Computed values

SrPbMo2O8 in I-4, no. 82 by MACE-MPA-0 (machine-learned potential) => lowest optical phonon at the zone centre (negative if imaginary) 46.37 cm⁻¹
Tl2LiTiCl6 in P-3m1, no. 164 by SevenNet-0 (machine-learned potential) => lowest optical phonon at the zone centre (negative if imaginary) 22.31 cm⁻¹
Cd4HfGeO8 in C2/m, no. 12 by SevenNet-l3i5 (machine-learned potential) => lowest optical phonon at the zone centre (negative if imaginary) 52.22 cm⁻¹
Ca2Au3Ga in R-3m by SevenNet-l3i5 (machine-learned potential) => lowest optical phonon at the zone centre (negative if imaginary) 17.06 cm⁻¹
GaAl2Bi3 in P3m1, no. 156 by optPBE-vdW => lowest optical phonon at the zone centre (negative if imaginary) 22.81 cm⁻¹
Sc2CoSn in P4/mmm by PBEsol => lowest optical phonon at the zone centre (negative if imaginary) 94.46 cm⁻¹
Ta3HgN in Cmcm by PBEsol => lowest optical phonon at the zone centre (negative if imaginary) 61.93 cm⁻¹
SnSO3 in P21/m, no. 11 by LDA => lowest optical phonon at the zone centre (negative if imaginary) 64.61 cm⁻¹
CuAu-ordered GaP0.5As0.5 by PBEsol => lowest optical phonon at the zone centre (negative if imaginary) 85.30 cm⁻¹
MgLaPt2Al2 in P-3m1, no. 164 by HSE06 => lowest optical phonon at the zone centre (negative if imaginary) 68.31 cm⁻¹
TaIr3 in I4/mmm, no. 139 by MACE-MPA-0 (machine-learned potential) => lowest optical phonon at the zone centre (negative if imaginary) 94.18 cm⁻¹
Zn2SnMg2Se5 in I4mm by MACE-MPA-0 (machine-learned potential) => lowest optical phonon at the zone centre (negative if imaginary) -64.87 cm⁻¹